Simulation summary

At the DFT-PBEsol level, Cl substituting for Ni at the (111) twin boundary in MnP-type NiSi (0.88 solute atoms per nm²) (remark: not checked against measurements) shows a minimum E_seg with respect to an equivalent bulk NiSi site (negative if bound) of -1.76 eV.